Calculated properties

gaseous ScCl3(AsH3), name: (arsine)trichloroscandium by binary-encounter-Bethe (BEB) theory on Hartree-Fock orbitals with an ωB97M-V threshold (remark: not checked against measurements; Hartree-Fock's electronic state may differ from DFT's) => 12 eV total electron ionisation (EI) cross-section 0.224 Å², 15 eV total electron ionisation (EI) cross-section 2.34 Å², 20 eV total electron ionisation (EI) cross-section 6.88 Å², 30 eV total electron ionisation (EI) cross-section 12.4 Å², 50 eV total electron ionisation (EI) cross-section 16.6 Å², 70 eV total electron ionisation (EI) cross-section 17.2 Å²
gaseous RuO2Cl2, name: dichlorodioxoruthenium by binary-encounter-Bethe (BEB) theory on Hartree-Fock orbitals with an ωB97M-V threshold (remark: not checked against measurements; its ionization threshold is unsure; Hartree-Fock's electronic state may differ from DFT's) => 12 eV total electron ionisation (EI) cross-section 0.284 Å², 15 eV total electron ionisation (EI) cross-section 1.22 Å², 20 eV total electron ionisation (EI) cross-section 3.67 Å², 30 eV total electron ionisation (EI) cross-section 7.57 Å², 50 eV total electron ionisation (EI) cross-section 11.1 Å², 70 eV total electron ionisation (EI) cross-section 12.1 Å²
gaseous CH2(SiH3)2, name: 1,3-disilapropane by binary-encounter-Bethe (BEB) theory on Hartree-Fock orbitals with an ωB97M-V threshold (remark: not checked against measurements) => 12 eV total electron ionisation (EI) cross-section 0.130 Å², 15 eV total electron ionisation (EI) cross-section 1.40 Å², 20 eV total electron ionisation (EI) cross-section 4.21 Å², 30 eV total electron ionisation (EI) cross-section 8.16 Å², 50 eV total electron ionisation (EI) cross-section 10.8 Å², 70 eV total electron ionisation (EI) cross-section 11.1 Å²
gaseous IrF2Cl, name: chlorodifluoroiridium by binary-encounter-Bethe (BEB) theory on Hartree-Fock orbitals with an ωB97M-V threshold (remark: not checked against measurements; Hartree-Fock's electronic state may differ from DFT's) => 12 eV total electron ionisation (EI) cross-section 0.0664 Å², 15 eV total electron ionisation (EI) cross-section 0.606 Å², 20 eV total electron ionisation (EI) cross-section 2.19 Å², 30 eV total electron ionisation (EI) cross-section 5.14 Å², 50 eV total electron ionisation (EI) cross-section 7.97 Å², 70 eV total electron ionisation (EI) cross-section 8.91 Å²
gaseous MnOF2, name: difluorooxomanganese by binary-encounter-Bethe (BEB) theory on Hartree-Fock orbitals with an ωB97M-V threshold (remark: not checked against measurements; its ionization threshold is unsure; Hartree-Fock's electronic state may differ from DFT's) => 12 eV total electron ionisation (EI) cross-section 0.00505 Å², 15 eV total electron ionisation (EI) cross-section 0.0709 Å², 20 eV total electron ionisation (EI) cross-section 0.622 Å², 30 eV total electron ionisation (EI) cross-section 2.31 Å², 50 eV total electron ionisation (EI) cross-section 4.24 Å², 70 eV total electron ionisation (EI) cross-section 5.11 Å²
gaseous HBr, name: hydrogen bromide by binary-encounter-Bethe (BEB) theory on Hartree-Fock orbitals with an ωB97M-V threshold (remark: not checked against measurements) => 12 eV total electron ionisation (EI) cross-section 0.127 Å², 15 eV total electron ionisation (EI) cross-section 0.889 Å², 20 eV total electron ionisation (EI) cross-section 2.11 Å², 30 eV total electron ionisation (EI) cross-section 3.55 Å², 50 eV total electron ionisation (EI) cross-section 4.52 Å², 70 eV total electron ionisation (EI) cross-section 4.58 Å²
gaseous SF4Cl, name: chlorotetrafluorosulfur by binary-encounter-Bethe (BEB) theory on Hartree-Fock orbitals with an ωB97M-V threshold (remark: not checked against measurements) => 12 eV total electron ionisation (EI) cross-section 0.0489 Å², 15 eV total electron ionisation (EI) cross-section 0.375 Å², 20 eV total electron ionisation (EI) cross-section 1.42 Å², 30 eV total electron ionisation (EI) cross-section 4.02 Å², 50 eV total electron ionisation (EI) cross-section 7.07 Å², 70 eV total electron ionisation (EI) cross-section 8.30 Å²
gaseous CdCl2, name: cadmium dichloride by binary-encounter-Bethe (BEB) theory on Hartree-Fock orbitals with an ωB97M-V threshold (remark: not checked against measurements) => 12 eV total electron ionisation (EI) cross-section 0.110 Å², 15 eV total electron ionisation (EI) cross-section 1.49 Å², 20 eV total electron ionisation (EI) cross-section 3.87 Å², 30 eV total electron ionisation (EI) cross-section 6.98 Å², 50 eV total electron ionisation (EI) cross-section 9.65 Å², 70 eV total electron ionisation (EI) cross-section 10.2 Å²
gaseous ZrCl4(C2H4), name: tetrachloro(ethylene)zirconium by binary-encounter-Bethe (BEB) theory on Hartree-Fock orbitals with an ωB97M-V threshold (remark: not checked against measurements; Hartree-Fock's electronic state may differ from DFT's) => 12 eV total electron ionisation (EI) cross-section 0.139 Å², 15 eV total electron ionisation (EI) cross-section 1.84 Å², 20 eV total electron ionisation (EI) cross-section 6.83 Å², 30 eV total electron ionisation (EI) cross-section 13.5 Å², 50 eV total electron ionisation (EI) cross-section 19.0 Å², 70 eV total electron ionisation (EI) cross-section 20.1 Å²
gaseous HfCl3(OSiH3), name: trichloro(siloxo)hafnium by binary-encounter-Bethe (BEB) theory on Hartree-Fock orbitals with an ωB97M-V threshold (remark: not checked against measurements; Hartree-Fock's electronic state may differ from DFT's) => 12 eV total electron ionisation (EI) cross-section 0.0407 Å², 15 eV total electron ionisation (EI) cross-section 1.44 Å², 20 eV total electron ionisation (EI) cross-section 5.72 Å², 30 eV total electron ionisation (EI) cross-section 11.5 Å², 50 eV total electron ionisation (EI) cross-section 16.2 Å², 70 eV total electron ionisation (EI) cross-section 17.2 Å²
gaseous Ta(O)Me3, name: trimethyloxotantalum by binary-encounter-Bethe (BEB) theory on Hartree-Fock orbitals with an ωB97M-V threshold (remark: not checked against measurements; Hartree-Fock's electronic state may differ from DFT's) => 12 eV total electron ionisation (EI) cross-section 0.385 Å², 15 eV total electron ionisation (EI) cross-section 1.56 Å², 20 eV total electron ionisation (EI) cross-section 5.01 Å², 30 eV total electron ionisation (EI) cross-section 9.75 Å², 50 eV total electron ionisation (EI) cross-section 13.6 Å², 70 eV total electron ionisation (EI) cross-section 14.6 Å²
gaseous GeH(OH)3, name: trihydroxygermane by binary-encounter-Bethe (BEB) theory on Hartree-Fock orbitals with an ωB97M-V threshold (remark: not checked against measurements) => 12 eV total electron ionisation (EI) cross-section 0.0304 Å², 15 eV total electron ionisation (EI) cross-section 0.392 Å², 20 eV total electron ionisation (EI) cross-section 1.86 Å², 30 eV total electron ionisation (EI) cross-section 4.54 Å², 50 eV total electron ionisation (EI) cross-section 7.10 Å², 70 eV total electron ionisation (EI) cross-section 7.96 Å²
gaseous SiHFClI, name: chlorofluoroiodosilane by binary-encounter-Bethe (BEB) theory on Hartree-Fock orbitals with an ωB97M-V threshold (remark: not checked against measurements) => 12 eV total electron ionisation (EI) cross-section 0.706 Å², 15 eV total electron ionisation (EI) cross-section 2.19 Å², 20 eV total electron ionisation (EI) cross-section 4.90 Å², 30 eV total electron ionisation (EI) cross-section 8.54 Å², 50 eV total electron ionisation (EI) cross-section 11.2 Å², 70 eV total electron ionisation (EI) cross-section 11.6 Å²
gaseous ScCl2(SH), name: dichloro(sulfanyl)scandium by binary-encounter-Bethe (BEB) theory on Hartree-Fock orbitals with an ωB97M-V threshold (remark: not checked against measurements; Hartree-Fock's electronic state may differ from DFT's) => 12 eV total electron ionisation (EI) cross-section 0.330 Å², 15 eV total electron ionisation (EI) cross-section 1.99 Å², 20 eV total electron ionisation (EI) cross-section 5.48 Å², 30 eV total electron ionisation (EI) cross-section 9.62 Å², 50 eV total electron ionisation (EI) cross-section 12.6 Å², 70 eV total electron ionisation (EI) cross-section 13.1 Å²
gaseous ZnCl2(OH2), name: aquadichlorozinc by binary-encounter-Bethe (BEB) theory on Hartree-Fock orbitals with an ωB97M-V threshold (remark: not checked against measurements) => 12 eV total electron ionisation (EI) cross-section 0.218 Å², 15 eV total electron ionisation (EI) cross-section 1.75 Å², 20 eV total electron ionisation (EI) cross-section 4.24 Å², 30 eV total electron ionisation (EI) cross-section 7.61 Å², 50 eV total electron ionisation (EI) cross-section 10.5 Å², 70 eV total electron ionisation (EI) cross-section 11.2 Å²
gaseous VOBr3, name: tribromooxovanadium by binary-encounter-Bethe (BEB) theory on Hartree-Fock orbitals with an ωB97M-V threshold (remark: not checked against measurements; Hartree-Fock's electronic state may differ from DFT's) => 12 eV total electron ionisation (EI) cross-section 0.220 Å², 15 eV total electron ionisation (EI) cross-section 2.00 Å², 20 eV total electron ionisation (EI) cross-section 5.73 Å², 30 eV total electron ionisation (EI) cross-section 10.5 Å², 50 eV total electron ionisation (EI) cross-section 14.1 Å², 70 eV total electron ionisation (EI) cross-section 14.7 Å²
gaseous Si(SiH3)F3, name: trifluoro(silyl)silane by binary-encounter-Bethe (BEB) theory on Hartree-Fock orbitals with an ωB97M-V threshold (remark: not checked against measurements) => 12 eV total electron ionisation (EI) cross-section 0.0186 Å², 15 eV total electron ionisation (EI) cross-section 0.491 Å², 20 eV total electron ionisation (EI) cross-section 1.84 Å², 30 eV total electron ionisation (EI) cross-section 4.81 Å², 50 eV total electron ionisation (EI) cross-section 7.53 Å², 70 eV total electron ionisation (EI) cross-section 8.42 Å²
gaseous GaFBr2, name: dibromofluorogallium by binary-encounter-Bethe (BEB) theory on Hartree-Fock orbitals with an ωB97M-V threshold (remark: not checked against measurements) => 12 eV total electron ionisation (EI) cross-section 0.0882 Å², 15 eV total electron ionisation (EI) cross-section 1.42 Å², 20 eV total electron ionisation (EI) cross-section 3.94 Å², 30 eV total electron ionisation (EI) cross-section 7.25 Å², 50 eV total electron ionisation (EI) cross-section 9.92 Å², 70 eV total electron ionisation (EI) cross-section 10.5 Å²
gaseous MnOBr, name: bromooxomanganese by binary-encounter-Bethe (BEB) theory on Hartree-Fock orbitals with an ωB97M-V threshold (remark: not checked against measurements; its ionization threshold is unsure; Hartree-Fock's electronic state may differ from DFT's; spin-contaminated) => 12 eV total electron ionisation (EI) cross-section 0.342 Å², 15 eV total electron ionisation (EI) cross-section 1.56 Å², 20 eV total electron ionisation (EI) cross-section 3.47 Å², 30 eV total electron ionisation (EI) cross-section 5.93 Å², 50 eV total electron ionisation (EI) cross-section 7.86 Å², 70 eV total electron ionisation (EI) cross-section 8.26 Å²
gaseous POCl3, name: phosphoryl chloride by binary-encounter-Bethe (BEB) theory on Hartree-Fock orbitals with an ωB97M-V threshold (remark: not checked against measurements) => 12 eV total electron ionisation (EI) cross-section 0.0374 Å², 15 eV total electron ionisation (EI) cross-section 0.775 Å², 20 eV total electron ionisation (EI) cross-section 3.39 Å², 30 eV total electron ionisation (EI) cross-section 7.50 Å², 50 eV total electron ionisation (EI) cross-section 11.2 Å², 70 eV total electron ionisation (EI) cross-section 12.1 Å²
gaseous OsF3, name: osmium trifluoride by binary-encounter-Bethe (BEB) theory on Hartree-Fock orbitals with an ωB97M-V threshold (remark: not checked against measurements; Hartree-Fock's electronic state may differ from DFT's) => 12 eV total electron ionisation (EI) cross-section 0.0663 Å², 15 eV total electron ionisation (EI) cross-section 0.313 Å², 20 eV total electron ionisation (EI) cross-section 1.12 Å², 30 eV total electron ionisation (EI) cross-section 3.33 Å², 50 eV total electron ionisation (EI) cross-section 5.63 Å², 70 eV total electron ionisation (EI) cross-section 6.59 Å²
gaseous GaCl3(PH3), name: trichloro(phosphine)gallium by binary-encounter-Bethe (BEB) theory on Hartree-Fock orbitals with an ωB97M-V threshold (remark: not checked against measurements) => 12 eV total electron ionisation (EI) cross-section 0.135 Å², 15 eV total electron ionisation (EI) cross-section 2.02 Å², 20 eV total electron ionisation (EI) cross-section 5.95 Å², 30 eV total electron ionisation (EI) cross-section 11.2 Å², 50 eV total electron ionisation (EI) cross-section 15.3 Å², 70 eV total electron ionisation (EI) cross-section 16.1 Å²
gaseous GaBr3(C2H4), name: tribromo(ethylene)gallium by binary-encounter-Bethe (BEB) theory on Hartree-Fock orbitals with an ωB97M-V threshold (remark: not checked against measurements) => 12 eV total electron ionisation (EI) cross-section 0.651 Å², 15 eV total electron ionisation (EI) cross-section 3.46 Å², 20 eV total electron ionisation (EI) cross-section 8.08 Å², 30 eV total electron ionisation (EI) cross-section 13.9 Å², 50 eV total electron ionisation (EI) cross-section 18.3 Å², 70 eV total electron ionisation (EI) cross-section 18.9 Å²
gaseous PFBr2, name: dibromofluorophosphine by binary-encounter-Bethe (BEB) theory on Hartree-Fock orbitals with an ωB97M-V threshold (remark: not checked against measurements) => 12 eV total electron ionisation (EI) cross-section 0.340 Å², 15 eV total electron ionisation (EI) cross-section 1.88 Å², 20 eV total electron ionisation (EI) cross-section 4.50 Å², 30 eV total electron ionisation (EI) cross-section 8.00 Å², 50 eV total electron ionisation (EI) cross-section 10.7 Å², 70 eV total electron ionisation (EI) cross-section 11.2 Å²